Computed values

## pristine Cu(111), surface Cu atom (bonded to 9 Cu, and to N of the adsorbate; 0.2 Å above the adsorbate-free surface's top heavy atom) beside intact adsorbed pyridine, adsorbate coverage of 1.14 per nm²
PBEsol ΔSCF on r2SCAN+rVV10 geometries results
remark: its lab check passed, but had no case like this
core-level Cu 2p3/2 binding energy (from the Fermi level, calibrated to one measured line): 932.55 eV
core-level Cu 2p3/2 binding-energy shift (relative to the substrate's own line): -0.26 eV